TaNiIrZn in F-43m by r2SCAN meta-GGA -> optical dielectric constant (real part, 633 nm) 13, dielectric loss factor ε″ at 633 nm wavelength 22